DFT results

## monoclinic O2Zr (P21/c), fluorine incorporated on the oxygen sublattice adjacent to a zirconium vacancy defect, charge -3, on the O site with 3 Zr at 2.05 to 2.16 Å, atom: O with 3 Zr at 2.04 to 2.17 Å, 2.5 Å from the defect
r2SCAN meta-GGA results
ground-state Bader charge of O: -1.30 e
Bader charge difference Δq of O (defective minus pristine crystal): 0.06 e

## gas-phase reaction between MoO2I2 and SiH4 yielding the addition product MoH(O)(SiH3O)I2
transition-state theory with Eckart tunneling on ωB97M-V//ωB97X-D3(BJ) results
remark: not checked against measurements; may be far slower at low pressure
log10 of the reaction efficiency k/k_coll at 100 °C in the high-pressure limit: -16.2
log10 of the reaction efficiency k/k_coll at 200 °C in the high-pressure limit: -13.7
log10 of the reaction efficiency k/k_coll at 300 °C in the high-pressure limit: -12.0
log10 of the reaction efficiency k/k_coll at 400 °C in the high-pressure limit: -10.8

## the aqueous equilibrium [WO2F2(OH)2]²⁻ + HF ⇌ [WO2F3(OH)]²⁻ + H2O
LC-ωPBE-D3(BJ)/SMD//B3LYP-D4 with no outer waters results
remark: not checked against measurements, and ωB97M-V/SMD's mean absolute error on binding constants is 8.1 log units
log K value for the reaction at 25 °C: 9.4

## F⁻-induced Ge–Si bond scission in the SiGe model cluster Ge(OH)2F-SiH3 in water, 3 further explicit waters, etchant at 1 mol/L, associative path
B3LYP-D4/C-PCM results
remark: this method missed its lab check; B3LYP-D4 and ωB97M-V disagree, so the saddle may be misplaced; ωB97M-V's barriers for Ge and SiGe are far above those from measured etch rates
ΔG(lower → upper point) at T = 25 °C using the barrier-determining pair from ωB97M-V: 185.6 kJ mol⁻¹

## native oxide of molybdenum, modeled as amorphous MoO3 with 4.1 OH per nm², reaction OH* + H2 → H* + H2O, 1.46 nm² cell, gas at 10 Pa
transition-state theory on HSE06-D3(BJ)//r2SCAN+rVV10 results
remark: not checked against measurements; one patch of a glass that a learned potential made; other bonds change too
−kB d ln k_des/d(1/T) of the gaseous product at 250 °C: 0.84 eV
log10 of the first-order rate constant for desorption of the gaseous product in s⁻¹ at 250 °C: 8.8

## a-In-Ga-O (In:Ga = 1:2) containing an H_i defect, charge -1, as a hydroxyl whose O is bonded to Ga at 1.95 Å, In at 2.29 Å, with the next O 2.1 Å from H
r2SCAN meta-GGA results
remark: a learned potential made the glass; this method's wavenumbers just missed their lab check
ω(O-H), harmonic stretch: 3635 cm⁻¹
r(O–H): 0.972 Å
net charge on H by Bader partitioning: 0.59 e

## CF3C(O)2CHC(CF3)O/Ir(211) adsorption system
optB88-vdW//rev-vdW-DF2 results
remark: the same calculation in rev-vdW-DF2 missed its lab check
energy of formation from H2O(g), CH4(g), HF(g) and H2(g): 8.20 eV

## gaseous HfCp2H2, name: bis(cyclopentadienyl)dihydridohafnium
ωB97M-V//ωB97X-D3(BJ) results
C 2p character of the vertically ionized orbital: 44 %
Hf 5d character of the vertically ionized orbital: 31 %
H 1s character of the vertically ionized orbital: 23 %
RMS radius of the orbital vacated by vertical ionization: 2.2 Å

## amorphous 2:1:2 indium-gallium-zinc oxide, O atom (neighbours In at 2.05 Å (which has 5 O), In at 2.08 Å (5 O), In at 2.15 Å (6 O)), defect-free, quenched sample 3
HSE06 ΔSCF on r2SCAN geometries results
remark: not checked against measurements; a learned potential made the glass
core-electron binding energy shift ΔCEBE of O 1s from the O mean in the defect-free film: -0.30 eV

## bare Si(001) slab with the (2×1) reconstruction, band of the bend of GeH bonded to three Si (2 modes per cell) at the reacting site after the step SiH3CH3(g) → SiH2CH3* + H* (at neighbouring atoms of two dimers in one row (bare Ge and bare Ge)), 2.4 nm² cell
rev-vdW-DF2 results
remark: the product may have lower forms
harmonic band position averaged over modes with intensities as weights: 544 cm⁻¹

## elementary step COH* → OH* + C* on Al3Ti(110) with Al termination
rev-vdW-DF2 results
remark: not checked against measurements
ΔE of reaction with adsorbates at infinite separation: -1.27 eV

## monolayer GaSe-type AlS on a polar monolayer of CuInP2S6, √3×√3 on 1×1 cells, rotated by 30°, the polar layer strained to fit, the polar layer's dipole away from GaSe-type AlS, which lies on its side without the Cu
rev-vdW-DF2 results
remark: not checked against measurements
calculated bandgap energy: 1.4 eV

## cubic Al3Sc (Pm-3m), vacancy-mediated migration of tantalum, on Al's site, paired with a vacancy of Al
PBEsol on r2SCAN geometries results
remark: not checked against measurements; sensitive to the numerical settings; activation energies built on it missed their lab check
migration barrier in all three dimensions: 1.43 eV
peak energy of the highest impurity–vacancy exchange step, measured from the most strongly bound impurity–vacancy pair: 1.43 eV

## aqueous conversion of [ZrCl3(H2O)4]⁺ (pentagonal bipyramidal, singlet) to [ZrCl3(H2O)5]⁺ (dodecahedral, singlet), balanced by liquid water
r2SCAN-D4/SMD//B3LYP-D4 with no outer waters results
remark: not checked against measurements
standard-state Gibbs free energy change (25 °C): 10.0 kJ mol⁻¹

## ZnO (wurtzite), Be content 41.7% of cation sites, stress-free, one quasi-random Zn28Be20O48 cell
r2SCAN meta-GGA results
remark: the same calculation in HSE06 missed its lab check
calculated bandgap energy (counting any defect levels): 2.7 eV

## amorphous HfO2 with 6.7 OH per nm², reaction O-H* + HfCl4 → O-HfCl3* + HCl at a full inhibitor layer of hexanethiol (bound by HexSH + OH* → C6H13S* + H2O; 4.2 per nm²), less one molecule per cell,, 1.19 nm² cell, gas at 10 Pa
transition-state theory on HSE06-D3(BJ)//r2SCAN+rVV10 results
remark: not checked against measurements; one patch of a glass that a learned potential made; the separated products may be too high; with estimated vibrations
−kB d ln k_des/d(1/T) of the gaseous product at 250 °C: 0.18 eV
log10 of the first-order rate constant for desorption of the gaseous product in s⁻¹ at 250 °C: 12.5